According to RPBE ΔSCF on r²SCAN+rVV10 geometries, a surface Ti atom (bonded to H and 3 O, and to 2 Cl and Mo of the adsorbate; 0.8 Å above the adsorbate-free surface's top heavy atom) beside intact adsorbed MoCl5 on O/TiN(111) (1 ML in bulk-continuation N sites, 1/3 of the O present as OH) (adsorbed at a surface density of 1.08 × 10¹⁴ per cm²) (remark: its lab check passed, but had no case like this; an idealized termination; may be in another magnetic state; its calibration, in a metal, may not carry over; a bond of the surface opens; may include a change of magnetic state) has a core-level Ti 2p3/2 binding energy (from the Fermi level, calibrated to one measured line) of 454.91 eV.